amorphous In-Ga oxide (In:Ga = 1:5), O atom (bonded to 1 In and 2 Ga; 2.72 Å from the defect) at an O vacancy holding two H (charge +2; as one H on metal and a hydroxyl; the missing O was bonded to 1 In and 2 Ga; nearest metals Ga at 1.8 Å, Ga at 1.9 Å, In at 2.5 Å, Ga at 3.2 Å and Ga at 3.6 Å) by r²SCAN (remark: not checked against measurements; a learned potential made the glass; without the cell's charged background, about 0.2 eV higher per unit of positive charge; with the core hole its sign may differ) -> initial-state O 1s core-level binding energy shift relative to the O average in the defect-free film -0.06 eV, defect-induced initial-state shift in the O 1s binding energy of the same atom 0.29 eV
amorphous In-Ga-O with In:Ga = 1:1, O atom (bonded to 2 In and 1 Ga; 2.58 Å from the defect) at an O vacancy with one H 3.4 Å away (charge -1; as H on metal; the missing O was bonded to 3 In and 1 Ga; the metals nearest to the vacant site are In at 1.5 Å, In at 2.0 Å, Ga at 2.2 Å, In at 3.3 Å and Ga at 3.6 Å) by r²SCAN (remark: not checked against measurements; a learned potential made the glass; metals trap two of the electrons, and in HSE06 such forms are almost never as stable as charge +1; without the cell's charged background, about 0.2 eV higher per unit of positive charge; with the core hole its sign may differ) -> initial-state O 1s core-level binding energy shift relative to the O average in the defect-free film -0.04 eV, defect-induced initial-state shift in the O 1s binding energy of the same atom 0.23 eV
amorphous In-Ga oxide (In:Ga = 1:2), O atom (bonded to 1 In and 1 Ga; 3.13 Å from the defect) at an O vacancy with one H 3.4 Å away (charge +1; as H on metal; the missing O was bonded to 1 In and 3 Ga; the metals nearest to the vacant site are Ga at 1.8 Å, Ga at 2.0 Å, Ga at 2.2 Å, In at 2.7 Å and Ga at 3.3 Å) by r²SCAN (remark: not checked against measurements; a learned potential made the glass; without the cell's charged background, about 0.2 eV higher per unit of positive charge; with the core hole its sign may differ) -> initial-state O 1s core-level binding energy shift relative to the O average in the defect-free film -0.58 eV, defect-induced initial-state shift in the O 1s binding energy of the same atom -0.10 eV
amorphous In-Ga-O with In:Ga = 2:1, O atom (bonded to 1 In and 2 Ga; 2.73 Å from the defect) at an O vacancy with one H 4.4 Å away (charge +1; as H on metal; the missing O was bonded to 1 In and 2 Ga; the metals nearest to the vacant site are Ga at 2.1 Å, Ga at 2.5 Å, In at 2.7 Å, In at 3.1 Å and Ga at 3.2 Å) by r²SCAN (remark: not checked against measurements; a learned potential made the glass; without the cell's charged background, about 0.2 eV higher per unit of positive charge; with the core hole its sign may differ) -> initial-state O 1s core-level binding energy shift relative to the O average in the defect-free film 0.32 eV, defect-induced initial-state shift in the O 1s binding energy of the same atom 0.25 eV
amorphous indium gallium zinc oxide with an atomic ratio of In:Ga:Zn = 1:4:1, O atom (bonded to 2 In, 1 Ga and 1 Zn; 3.21 Å from the defect) at an O vacancy holding one H (charge +1; as H on metal; the missing O was bonded to 2 Ga and 1 Zn; nearest metals Zn at 1.6 Å, Ga at 1.7 Å, Ga at 3.1 Å, Ga at 3.1 Å and Ga at 3.3 Å) by r²SCAN (remark: not checked against measurements; a learned potential made the glass; without the cell's charged background, about 0.2 eV higher per unit of positive charge; with the core hole its sign may differ) -> initial-state O 1s core-level binding energy shift relative to the O average in the defect-free film 0.18 eV, defect-induced initial-state shift in the O 1s binding energy of the same atom 0.07 eV
amorphous indium gallium zinc oxide with an atomic ratio of In:Ga:Zn = 2:1:1, O atom (bonded to 3 In and 1 Ga; to 2 In and 1 Ga without the defect; 3.04 Å from the defect) at an O vacancy with one H 3.4 Å away (charge -1; as H on metal; the missing O was bonded to 3 In and 1 Zn; the metals nearest to the vacant site are Ga at 1.6 Å, In at 1.7 Å, In at 2.4 Å, Zn at 3.0 Å and In at 3.6 Å) by r²SCAN (remark: not checked against measurements; a learned potential made the glass; metals trap two of the electrons, and in HSE06 such forms are almost never as stable as charge +1; without the cell's charged background, about 0.2 eV higher per unit of positive charge; with the core hole its sign may differ) -> initial-state O 1s core-level binding energy shift relative to the O average in the defect-free film 0.46 eV, defect-induced initial-state shift in the O 1s binding energy of the same atom 0.03 eV
amorphous indium gallium zinc oxide with an atomic ratio of In:Ga:Zn = 1:3:6, O atom (bonded to 1 Ga and 3 Zn; 3.65 Å from the defect) at interstitial H (charge -1; as a hydroxyl; nearest metals Zn at 2.4 Å, Zn at 2.4 Å, Ga at 2.6 Å, In at 2.7 Å and Ga at 3.0 Å) by r²SCAN (remark: not checked against measurements; a learned potential made the glass; metals trap two of the electrons, and in HSE06 such forms are almost never as stable as charge +1; includes a lasting rearrangement of the glass; without the cell's charged background, about 0.2 eV higher per unit of positive charge; with the core hole its sign may differ) -> initial-state O 1s core-level binding energy shift relative to the O average in the defect-free film 0.59 eV, defect-induced initial-state shift in the O 1s binding energy of the same atom -0.14 eV
amorphous In-Zn-O with In:Zn = 2:1, O atom (neighbours In at 2.03 Å (which has 4 O), In at 2.05 Å (4 O), In at 2.17 Å (6 O); 2.59 Å from the defect) at an O vacancy (charge +2; the missing O was bonded to 4 In; nearest metals In at 2.4 Å, In at 2.5 Å, In at 2.5 Å, In at 2.7 Å and Zn at 3.5 Å) by r²SCAN (remark: not checked against measurements; a learned potential made the glass; without the cell's charged background, about 0.2 eV higher per unit of positive charge; with the core hole its sign may differ) -> initial-state O 1s core-level binding energy shift relative to the O average in the defect-free film 0.21 eV, defect-induced initial-state shift in the O 1s binding energy of the same atom 0.45 eV
amorphous Ga-Zn-O with Ga:Zn = 1:1, O atom (bonded to 2 Ga and 1 Zn; 2.49 Å from the defect) at interstitial H (charge +1; as a hydroxyl; nearest metals Zn at 2.4 Å, Ga at 2.4 Å, Zn at 2.4 Å, Ga at 2.6 Å and Zn at 3.0 Å) by r²SCAN (remark: not checked against measurements; a learned potential made the glass; without the cell's charged background, about 0.2 eV higher per unit of positive charge; with the core hole its sign may differ) -> initial-state O 1s core-level binding energy shift relative to the O average in the defect-free film -0.08 eV, defect-induced initial-state shift in the O 1s binding energy of the same atom 0.06 eV
amorphous indium gallium zinc oxide with an atomic ratio of In:Ga:Zn = 2:3:1, O atom (bonded to 1 In and 2 Ga; 3.26 Å from the defect) at an O vacancy (charge +2; the missing O was bonded to 2 In, 1 Ga and 1 Zn; nearest metals In at 2.0 Å, Zn at 2.0 Å, In at 2.4 Å, Ga at 2.6 Å and Ga at 3.6 Å) by r²SCAN (remark: not checked against measurements; a learned potential made the glass; without the cell's charged background, about 0.2 eV higher per unit of positive charge; with the core hole its sign may differ) -> initial-state O 1s core-level binding energy shift relative to the O average in the defect-free film -0.06 eV, defect-induced initial-state shift in the O 1s binding energy of the same atom -0.27 eV
amorphous Ga-Zn-O with Ga:Zn = 1:2, O atom (bonded to 2 Ga and 1 Zn; 3.59 Å from the defect) at an O vacancy (charge 0; the missing O was bonded to 2 Ga and 2 Zn; nearest metals Ga at 1.5 Å, Zn at 1.5 Å, Ga at 1.9 Å, Zn at 2.9 Å and Ga at 3.5 Å) by r²SCAN (remark: not checked against measurements; a learned potential made the glass; with the core hole its sign may differ) -> initial-state O 1s core-level binding energy shift relative to the O average in the defect-free film -0.02 eV, defect-induced initial-state shift in the O 1s binding energy of the same atom 0.04 eV
amorphous In-Ga-Zn oxide (In:Ga:Zn = 1:1:4), O atom (bonded to 4 Zn; 3.41 Å from the defect) at an O vacancy (charge 0; the missing O was bonded to 1 In and 2 Zn; nearest metals Zn at 1.6 Å, Zn at 1.7 Å, In at 1.8 Å, Zn at 2.8 Å and In at 3.0 Å) by r²SCAN (remark: not checked against measurements; a learned potential made the glass; with the core hole its sign may differ) -> initial-state O 1s core-level binding energy shift relative to the O average in the defect-free film -0.53 eV, defect-induced initial-state shift in the O 1s binding energy of the same atom -0.17 eV
amorphous indium gallium zinc oxide with an atomic ratio of In:Ga:Zn = 3:2:1, O atom (bonded to 3 In and 1 Ga; 3.46 Å from the defect) at an O vacancy holding two H (charge +2; as one H on metal and a hydroxyl; the missing O was bonded to 2 In and 2 Ga; nearest metals Ga at 1.7 Å, In at 2.3 Å, In at 2.4 Å, Ga at 2.6 Å and In at 3.5 Å) by r²SCAN (remark: not checked against measurements; a learned potential made the glass; without the cell's charged background, about 0.2 eV higher per unit of positive charge; with the core hole its sign may differ) -> initial-state O 1s core-level binding energy shift relative to the O average in the defect-free film -0.31 eV, defect-induced initial-state shift in the O 1s binding energy of the same atom 0.32 eV
amorphous In-Zn-O with In:Zn = 1:3, O atom (bonded to 2 In and 2 Zn; 3.24 Å from the defect) at an O vacancy with one H 2.5 Å away (charge -1; as H on metal; the missing O was bonded to 1 In and 3 Zn; the metals nearest to the vacant site are Zn at 1.5 Å, Zn at 1.7 Å, In at 2.1 Å, Zn at 2.1 Å and Zn at 3.1 Å) by r²SCAN (remark: not checked against measurements; a learned potential made the glass; it may ionize in a larger cell; metals trap two of the electrons, and in HSE06 such forms are almost never as stable as charge +1; without the cell's charged background, about 0.2 eV higher per unit of positive charge; with the core hole its sign may differ) -> initial-state O 1s core-level binding energy shift relative to the O average in the defect-free film 0.35 eV, defect-induced initial-state shift in the O 1s binding energy of the same atom 0.24 eV
amorphous Ga-Zn-O with Ga:Zn = 2:1, O atom (bonded to 3 Ga; to 3 Ga and 1 Zn without the defect; 3.05 Å from the defect) at an O vacancy holding one H (charge -1; as H on metal; the missing O was bonded to 2 Ga and 1 Zn; nearest metals Ga at 1.7 Å, Zn at 2.0 Å, Ga at 2.5 Å, Zn at 3.0 Å and Ga at 3.1 Å) by r²SCAN (remark: not checked against measurements; a learned potential made the glass; metals trap two of the electrons; without the cell's charged background, about 0.2 eV higher per unit of positive charge; with the core hole its sign may differ) -> initial-state O 1s core-level binding energy shift relative to the O average in the defect-free film -0.04 eV, defect-induced initial-state shift in the O 1s binding energy of the same atom -0.29 eV
amorphous Ga-Zn-O with Ga:Zn = 5:1, O atom (neighbours Ga at 1.80 Å (which has 3 O), Ga at 1.93 Å (4 O), Ga at 1.99 Å (5 O); 2.01 Å from the defect) at an O vacancy holding one H (charge +1; as H on metal; the missing O was bonded to 3 Ga and 1 Zn; nearest metals Ga at 1.7 Å, Ga at 2.1 Å, Ga at 2.3 Å, Zn at 2.8 Å and Ga at 3.5 Å) by r²SCAN (remark: not checked against measurements; a learned potential made the glass; without the cell's charged background, about 0.2 eV higher per unit of positive charge; with the core hole its sign may differ) -> initial-state O 1s core-level binding energy shift relative to the O average in the defect-free film 0.77 eV, defect-induced initial-state shift in the O 1s binding energy of the same atom 1.03 eV
amorphous In-Ga-Zn oxide (In:Ga:Zn = 4:1:1), O atom (bonded to 2 In and 1 Ga; 3.15 Å from the defect) at an O vacancy (charge 0; the missing O was bonded to 2 In, 1 Ga and 1 Zn; nearest metals Zn at 1.7 Å, Ga at 2.0 Å, In at 2.4 Å, In at 2.6 Å and Ga at 3.2 Å) by r²SCAN (remark: not checked against measurements; a learned potential made the glass; with the core hole its sign may differ) -> initial-state O 1s core-level binding energy shift relative to the O average in the defect-free film 0.45 eV, defect-induced initial-state shift in the O 1s binding energy of the same atom 0.33 eV
amorphous In-Ga-Zn oxide (In:Ga:Zn = 5:1:6), O atom (bonded to 1 In, 1 Ga and 1 Zn; to 1 In, 1 Ga and 2 Zn without the defect; 2.04 Å from the defect) at interstitial H (charge -1; as a hydroxyl; nearest metals Zn at 2.3 Å, In at 2.5 Å, Ga at 2.8 Å, In at 3.0 Å and Zn at 3.2 Å) by r²SCAN (remark: not checked against measurements; a learned potential made the glass; it may ionize in a larger cell; metals trap two of the electrons, and in HSE06 such forms are almost never as stable as charge +1; includes a lasting rearrangement of the glass; without the cell's charged background, about 0.2 eV higher per unit of positive charge; with the core hole its sign may differ) -> initial-state O 1s core-level binding energy shift relative to the O average in the defect-free film -0.06 eV, defect-induced initial-state shift in the O 1s binding energy of the same atom -0.21 eV
amorphous In-Ga-Zn oxide (In:Ga:Zn = 3:1:1), O atom (neighbours Ga at 1.89 Å (which has 4 O), In at 2.17 Å (6 O), In at 2.20 Å (6 O), In at 2.29 Å (5 O)), defect-free, quenched sample 6 by r²SCAN (remark: not checked against measurements; a learned potential made the glass) -> initial-state O 1s core-level binding energy shift relative to the O average in the defect-free film -0.05 eV
amorphous In-Zn-O with In:Zn = 1:2, O atom (bonded to 1 In and 3 Zn; 3.22 Å from the defect) at an O vacancy holding two H (charge +2; as one H on metal and a hydroxyl; the missing O was bonded to 1 In and 3 Zn; nearest metals Zn at 1.7 Å, In at 1.9 Å, Zn at 2.2 Å, Zn at 2.7 Å and In at 3.3 Å) by r²SCAN (remark: not checked against measurements; a learned potential made the glass; without the cell's charged background, about 0.2 eV higher per unit of positive charge; with the core hole its sign may differ) -> initial-state O 1s core-level binding energy shift relative to the O average in the defect-free film -0.09 eV, defect-induced initial-state shift in the O 1s binding energy of the same atom 0.18 eV
amorphous In-Ga-Zn oxide (In:Ga:Zn = 1:3:2), O atom (bonded to 1 In and 3 Ga; to 1 In and 2 Ga without the defect; 3.54 Å from the defect) at an O vacancy holding two H (charge +2; as one H on metal and a hydroxyl; the missing O was bonded to 1 Ga and 3 Zn; nearest metals Zn at 1.8 Å, Zn at 1.9 Å, Ga at 2.2 Å, Zn at 2.9 Å and Ga at 3.3 Å) by r²SCAN (remark: not checked against measurements; a learned potential made the glass; without the cell's charged background, about 0.2 eV higher per unit of positive charge; with the core hole its sign may differ) -> initial-state O 1s core-level binding energy shift relative to the O average in the defect-free film 0.48 eV, defect-induced initial-state shift in the O 1s binding energy of the same atom 0.47 eV
amorphous indium gallium zinc oxide with an atomic ratio of In:Ga:Zn = 1:1:2, O atom (bonded to 1 In, 1 Ga and 1 Zn; 2.79 Å from the defect) at an O vacancy with one H 2.1 Å away (charge -1; as H on metal; the missing O was bonded to 2 Ga and 1 Zn; the metals nearest to the vacant site are Ga at 1.4 Å, Ga at 1.4 Å, Zn at 2.1 Å, In at 3.1 Å and Zn at 3.1 Å) by r²SCAN (remark: not checked against measurements; a learned potential made the glass; metals trap two of the electrons, and in HSE06 such forms are almost never as stable as charge +1; without the cell's charged background, about 0.2 eV higher per unit of positive charge; with the core hole its sign may differ) -> initial-state O 1s core-level binding energy shift relative to the O average in the defect-free film -0.39 eV, defect-induced initial-state shift in the O 1s binding energy of the same atom -0.04 eV
amorphous indium gallium zinc oxide with an atomic ratio of In:Ga:Zn = 10:1:1, O atom (bonded to 1 In and 3 Zn; 3.45 Å from the defect) at an O vacancy holding one H (charge +1; as H on metal; the missing O was bonded to 3 In and 1 Zn; nearest metals In at 2.2 Å, In at 2.3 Å, Zn at 2.7 Å, In at 2.7 Å and Zn at 3.6 Å) by r²SCAN (remark: not checked against measurements; a learned potential made the glass; without the cell's charged background, about 0.2 eV higher per unit of positive charge; with the core hole its sign may differ) -> initial-state O 1s core-level binding energy shift relative to the O average in the defect-free film -0.07 eV, defect-induced initial-state shift in the O 1s binding energy of the same atom 0.04 eV
amorphous InGaZnO₄ with a low mass density of 5.53 g cm⁻³, O atom (bonded to 1 In and 2 Zn; 3.01 Å from the defect) at two interstitial H from a split H2 (charge 0; as one H on metal and a hydroxyl; the metals nearest to either H are Zn at 1.6 Å, Ga at 2.4 Å, Zn at 2.5 Å, Ga at 2.6 Å and Zn at 2.7 Å) by r²SCAN (remark: not checked against measurements; a learned potential made the glass; with the core hole its sign may differ) -> initial-state O 1s core-level binding energy shift relative to the O average in the defect-free film -0.61 eV, defect-induced initial-state shift in the O 1s binding energy of the same atom -0.66 eV